I4/mmm Th2N2Te(102) on R-3m GeSb2Te4(0001)
functional: r²SCAN+rVV10
work of separation: 0.460 J/m²
shortest distance across: 3.49 Å
interface dipole: -0.468 eV

Mo$_{0.5}$W$_{0.5}$Se$_{2}$/WSSe heterobilayer
functional: HSE06 with r²SCAN's spin-orbit shift
computed lower sheet's gap: 1.90 eV
computed upper sheet's gap: 1.76 eV

cubic yttrium antimonide (100)/tetragonal copper dialuminide (211) junction
functional: r²SCAN+rVV10
work of separation: 1.25 J/m²
shortest distance across: 2.59 Å
contact potential: -0.184 eV

I4/mmm In(110) on R-3c LaCuO3(10-14), fit 4
functional: r²SCAN+rVV10
work of separation: 2.05 J/m²
shortest distance across: 2.08 Å
contact potential: -1.93 eV

Fe$_{8}$Co$_{2}$Ga (C2/m, monoclinic), (001) face
functional: r²SCAN
surface energy: 2.3 J/m²

Cmc21 Bi2SiO5(100) on Cmcm Ta3N5(110)
functional: r²SCAN+rVV10
work of separation: 1.86 J/m²
shortest distance across: 2.03 Å
interface dipole: -0.750 eV

cubic germanium telluride (110)/cuprite cuprous oxide (110)
functional: r²SCAN+rVV10 with HSE06 band edges
valence offset (film less substrate): 0.599 eV
conduction offset (film less substrate): -1.07 eV

Fm-3m Cu(110) on P31c Si3N4(10-10)
functional: r²SCAN+rVV10
shortest distance across: 1.93 Å
interface dipole: 0.00447 eV

trigonal tantalum hemicarbide (0001)/fergusonite gadolinium niobate (010) junction
functional: r²SCAN+rVV10
remark: this method failed a lab check: work of separation
work of separation: 2.06 J/m²

orthorhombic Ca$_{3}$AsN(100) with a fluorite-type nickel disilicide (111) overlayer, lattice match 4
functional: r²SCAN+rVV10 with HSE06 band edges
remark: this method failed a lab check: a barrier's change between two metals on one substrate
electron barrier: 1.38 eV
hole barrier: 0.246 eV

hexagonal tungsten mononitride (10$\bar{1}$0)/indium monoselenide (0001) [P6$_{3}$/mmc] junction
functional: r²SCAN+rVV10
remark: this method failed a lab check: work of separation
work of separation: 0.336 J/m²

calcium/Ga$_{2}$AsP(001) Schottky junction
functional: r²SCAN with HSE06 band edges
remark: this method failed a lab check: a barrier's change between two contacts on one III–V crystal; this method failed a lab check: a barrier's change between two nitrides or other such compounds on Si or Ge
electron barrier: 0.661 eV
hole barrier: 1.15 eV

monolayer MoTe2 on Au(110)
functional: r²SCAN+rVV10
unrelaxed work of separation: 0.895 J/m²
spacing: 2.61 Å
work function of the contact: 5.00 eV
change of vacuum level on adding the sheet: -0.777 eV

fcc aluminum(111)/orthorhombic dicobalt silicide (001) junction, lattice match 2
functional: r²SCAN+rVV10
work of separation: 3.61 J/m²
shortest distance across: 2.35 Å
contact potential: -0.745 eV

C2/m AlNbO4(001) on F-43m InP(100)
functional: r²SCAN+rVV10 with HSE06 band edges
valence offset (film less substrate): -4.11 eV
conduction offset (film less substrate): -0.381 eV

cubic CoGa(110)/trigonal lanthanum oxide (0001) junction, lattice match 3
functional: r²SCAN+rVV10
shortest distance across: 1.97 Å
interface dipole: 1.30 eV

silver deposited on amorphous hafnium silicate
functional: r²SCAN
remark: a learned potential made the glass
work function of the parted electrode: 4.00 eV
unrelaxed work of separation: 0.303 J/m²

indium oxide (110) (bixbyite type)–copper(111) interface
functional: r²SCAN+rVV10
spacing: 1.87 Å

fcc silver(111)/rhombohedral NaErS$_{2}$(0001) junction
functional: r²SCAN+rVV10
remark: this method failed a lab check: work of separation
work of separation: 0.423 J/m²

tetragonal AgIn$_{5}$Se$_{8}$(001)/tetragonal copper zinc germanium selenide (001) junction
functional: r²SCAN+rVV10
work of separation: 0.736 J/m²
shortest distance across: 2.41 Å
interface dipole: -0.364 eV

titanium dioxide (001) (anatase type)–CuZn(110) interface
functional: r²SCAN+rVV10
remark: this method failed a lab check: a work of adhesion's change between two substrates
work of separation: 0.860 J/m²
work of adhesion (at most twice the metal's surface energy): 0.865 J/m²
contact angle: 118 degrees

B2 TbMg(100)/orthorhombic germanium selenide (001) junction, lattice match 4
functional: r²SCAN+rVV10
remark: this method failed a lab check: work of separation
work of separation: 3.19 J/m²

Pnma LaFeO3(100) on Fm-3m KCl(110)
functional: r²SCAN+rVV10 with HSE06 band edges
valence offset (film less substrate): 1.51 eV
conduction offset (film less substrate): -1.43 eV

anti-Ruddlesden-Popper Ca$_{4}$P$_{2}$O(110)/zinc-blende beryllium telluride (110)
functional: r²SCAN+rVV10 with HSE06 band edges
valence offset (film less substrate): 0.975 eV
conduction offset (film less substrate): 0.627 eV